Formula & Space group & Case & Theory & Remark & Result \\
\hline
diffusion of the pair of substitutional C and a vacancy on Si sites along the (114)[1-10] symmetric tilt grain boundary in C11b WSi2 & - & - & DFT-r2SCAN & not checked against measurements & migration barrier E$_{m}$, [1-10] direction 1.60 eV; migration barrier E$_{m}$, [22-1] direction 3.02 eV; minimum migration barrier over directions, relative to the bulk value -0.13 eV; migration barrier in the easiest direction minus the bulk's, plus the segregation energy -3.31 eV \\
NV & No. 187 & cadmium interstitial migration & RPBE on r2SCAN geometries & not checked against measurements & in-plane migration barrier, (001) plane 1.59 eV; E$_{m}$ (3D), upper bound 1.75 eV; transition-state solution energy of Cd, highest saddle, vs. elemental bulk Cd 16.75 eV \\
NNb & No. 187 & vacancy-assisted silver migration, Nb-site substitutional–vacancy pair, vacancy also on the Nb site & DFT-r2SCAN & not checked against measurements; activation energies built on it missed their lab check & in-plane migration barrier, (001) plane 2.67 eV; E$_{m}$ (3D), upper bound 3.80 eV; E$_{saddle}$,max (solute hops) − E$_{min}$ (solute–vacancy pair) 1.41 eV \\
B$_{2}$Ta & No. 191 & gallium interstitial migration & optB86b-vdW on r2SCAN geometries & not checked against measurements & in-plane migration barrier, (001) plane 2.80 eV; E$_{m}$ (3D), upper bound 3.98 eV; transition-state solution energy of Ga, highest saddle, vs. elemental bulk Ga 11.16 eV; E$_{int}$ − E$_{min}$, with E$_{int}$ for the true interstitial and E$_{min}$ for the lowest-energy form, on a host site 3.73 eV; activation energy for migration as a true interstitial, with no stop on a host atom's site 0.30 eV \\
MoSi$_{2}$ & No. 139 & vacancy-assisted magnesium migration, Si-site substitutional–vacancy pair, vacancy also on the Si site & DFT-r2SCAN & not checked against measurements; activation energies built on it missed their lab check & in-plane migration barrier, (001) plane 0.75 eV; E$_{m}$ (3D), upper bound 2.11 eV; E$_{saddle}$,max (solute hops) − E$_{min}$ (solute–vacancy pair) 0.36 eV \\
zinc-blende CdTe & - & tellurium-vacancy-assisted migration of tellurium-site phosphorus, path: the lowest for long-range travel, charge +1 & DFT-HSE06 & not checked against measurements & activation energy for migration 1.86 eV; migration volume (positive if pressure raises the barrier) -27.3 Å3; strain derivative of the migration barrier for biaxial strain in the (001) plane (tensile positive), minimum over orientations -27 meV/%; maximum ∂E$_{m}$/∂ε$_{biax}$ over orientations, (001) plane, tensile strain positive 185 meV/%; minimum strain derivative of the migration barrier over orientations, uniaxial stress along [110] (tensile strain positive) -16 meV/%; upper limit over orientations of the slope of hopping barrier versus tensile strain, uniaxial loading along [110] 99 meV/% \\
CW$_{2}$ & No. 162 & vacancy-assisted palladium migration, W-site substitutional–vacancy pair, vacancy also on the W site & optB86b-vdW on r2SCAN geometries & not checked against measurements; activation energies built on it missed their lab check & activation energy for migration in the [001] direction 2.94 eV; E$_{m}$ (3D), upper bound 3.24 eV; E$_{saddle}$,max (solute hops) − E$_{min}$ (solute–vacancy pair) 1.37 eV \\
diffusion of the interstitial C along the coincidence interface of RuAl(110) with N-terminated TiN(111) & - & coincidence-site match of 13:21 surface cells, θ = 11.3°, TiN strain 1.7%, -1.2% & DFT-PBEsol & the same calculation in r2SCAN missed its lab check; an idealized interface & migration barrier E$_{m}$, [001] direction 1.81 eV; migration barrier E$_{m}$, [1-10] direction 1.81 eV; minimum migration barrier over directions, relative to the bulk value 0.09 eV; migration barrier in the easiest direction minus the bulk's, plus the segregation energy -0.24 eV \\
AlRh & No. 221 & vacancy-assisted niobium migration, Rh-site substitutional–vacancy pair, vacancy also on the Rh site & DFT-r2SCAN & not checked against measurements; an upper bound; activation energies built on it missed their lab check & E$_{m}$ (3D) 3.67 eV; E$_{saddle}$,max (solute hops) − E$_{min}$ (solute–vacancy pair) 2.56 eV \\
AlSc & No. 221 & vacancy-assisted yttrium migration, Sc-site substitutional–vacancy pair, vacancy also on the Sc site & PBEsol on r2SCAN geometries & not checked against measurements; the whole cell distorts, so it may depend on the cell's size; an upper bound; activation energies built on it missed their lab check & E$_{m}$ (3D) 1.70 eV; E$_{saddle}$,max (solute hops) − E$_{min}$ (solute–vacancy pair) 1.47 eV \\
N$_{2}$TaTi & No. 141 & vacancy-assisted palladium migration, ordered alloy, substitutional on the N site, paired with a N vacancy & RPBE on r2SCAN geometries & not checked against measurements; activation energies built on it missed their lab check & activation energy for migration in the [010] direction 2.59 eV; E$_{m}$ (3D), upper bound 2.67 eV; E$_{saddle}$,max (solute hops) − E$_{min}$ (solute–vacancy pair) 1.65 eV \\
diffusion of the interstitial C along the coincidence interface of tetragonal MoSi2(110) with Ru(0001) & - & matched at 7:19 surface cells, rotated by 4.2°, Ru strained by 1.6% and 1.3% & RPBE & the same calculation in r2SCAN missed its lab check; an idealized interface & migration barrier E$_{m}$, [-111] direction 1.39 eV; E$_{m}$ in the plane, perpendicular to [-111] 1.39 eV; minimum migration barrier over directions, relative to the bulk value 1.03 eV; migration barrier in the easiest direction minus the bulk's, plus the segregation energy -2.25 eV \\
diffusion of the pair of substitutional P and a vacancy on Al sites along the coincidence interface of Al3Sc(111) with Ti-terminated TiN(111) & - & coincidence-site match of 1:4 surface cells, θ = 0°, TiN strain -3.4%, -3.4% & RPBE & the same calculation in r2SCAN missed its lab check; an idealized interface & migration barrier E$_{m}$, [10-1] direction 1.37 eV; migration barrier E$_{m}$, [-12-1] direction 1.37 eV; minimum migration barrier over directions, relative to the bulk value 0.29 eV; migration barrier in the easiest direction minus the bulk's, plus the segregation energy -0.22 eV \\
diffusion of the O self-interstitial along the Σ5 (310)[001] symmetric tilt grain boundary in rock-salt MgO & - & with charge -2 & DD-PBE0 & the same calculation in r2SCAN missed its lab check; no finite-size charge correction & migration barrier E$_{m}$, [001] direction 0.42 eV; migration barrier E$_{m}$, [1-30] direction 2.74 eV; minimum migration barrier over directions, relative to the bulk value 0.08 eV \\
Al$_{2}$Pt & No. 225 & vacancy-assisted iridium migration, Al-site substitutional–vacancy pair, vacancy also on the Al site & DFT-r2SCAN & not checked against measurements; activation energies built on it missed their lab check & E$_{m}$ (3D) 2.41 eV; E$_{saddle}$,max (solute hops) − E$_{min}$ (solute–vacancy pair) 2.41 eV \\
diffusion of the pair of substitutional Mn and a vacancy on Al sites along the Σ5 (310)[001] symmetric tilt grain boundary in CsCl-type IrAl & - & - & RPBE & not checked against measurements; a path might leave an antisite behind & migration barrier E$_{m}$, [1-30] direction 3.93 eV; minimum migration barrier over directions, relative to the bulk value -1.68 eV; migration barrier in the easiest direction minus the bulk's, plus the segregation energy -1.31 eV \\
IrSi & No. 62 & vacancy-assisted bismuth migration, substitutional on the Si site, paired with a Si vacancy, b < a < c setting & PBEsol on r2SCAN geometries & not checked against measurements; an upper bound; activation energies built on it missed their lab check & activation energy for migration in the [010] direction 1.62 eV; E$_{m}$ (3D), upper bound 3.47 eV; E$_{saddle}$,max (solute hops) − E$_{min}$ (solute–vacancy pair) 1.02 eV \\
Zr & No. 194 & vacancy-assisted scandium migration, Zr-site substitutional–vacancy pair, vacancy also on the Zr site & RPBE on r2SCAN geometries & not checked against measurements & in-plane migration barrier, (001) plane 0.67 eV; E$_{m}$ (3D), upper bound 0.71 eV; E$_{saddle}$,max (solute hops) − E$_{min}$ (solute–vacancy pair) 0.67 eV; vacancy–solute binding energy, positive for attraction 0.00 eV \\
CoSi$_{2}$ & No. 225 & vacancy-assisted potassium migration, Si-site substitutional–vacancy pair, vacancy also on the Si site & optB86b-vdW on r2SCAN geometries & not checked against measurements; an upper bound; activation energies built on it missed their lab check & E$_{m}$ (3D) 3.14 eV \\
Ru2Al3 & I4/mmm & Sn migration by the vacancy mechanism, starting from Sn on Ru's site and a vacancy of Ru, whose lowest pair has Sn moved to Al's site & RPBE on r2SCAN geometries & not checked against measurements; an upper bound; activation energies built on it missed their lab check & in-plane migration barrier, (001) plane 3.32 eV; E$_{m}$ (3D), upper bound 6.00 eV; E$_{saddle}$,max (solute hops) − E$_{min}$ (solute–vacancy pair) 2.36 eV \\
Ti2AlC & P63/mmc & Nb migration by the vacancy mechanism, on Al's site, paired with a vacancy of Al & RPBE on r2SCAN geometries & not checked against measurements; an upper bound; activation energies built on it missed their lab check & in-plane migration barrier, (001) plane 0.65 eV; E$_{saddle}$,max (solute hops) − E$_{min}$ (solute–vacancy pair) 0.61 eV \\
TaN & P-62m & Os migration by the vacancy mechanism, on Ta's site, paired with a vacancy of Ta & optB86b-vdW on r2SCAN geometries & not checked against measurements; activation energies built on it missed their lab check & activation energy for migration in the [001] direction 3.64 eV; E$_{m}$ (3D), upper bound 4.99 eV; E$_{saddle}$,max (solute hops) − E$_{min}$ (solute–vacancy pair) 2.01 eV \\
diffusion of the pair of substitutional Al and a vacancy on Si sites along the coincidence interface of tetragonal WSi2(110) with Ti-terminated TiN(111) & - & coincidence-site match of 4:9 surface cells, θ = 0.2°, TiN strain 1.2%, 0.4% & RPBE & the same calculation in r2SCAN missed its lab check; an idealized interface & migration barrier E$_{m}$, [-111] direction 1.92 eV; E$_{m}$ in the plane, perpendicular to [-111] 1.92 eV; minimum migration barrier over directions, relative to the bulk value 1.30 eV; migration barrier in the easiest direction minus the bulk's, plus the segregation energy 0.95 eV \\
diffusion of the O self-interstitial along the (-101) twin boundary in monoclinic HfO2 & - & with charge -2 & DFT-PBEsol & the same calculation in r2SCAN missed its lab check; no finite-size charge correction; may depend on the cell's width & migration barrier E$_{m}$, [010] direction 1.61 eV; minimum migration barrier over directions, relative to the bulk value 0.87 eV \\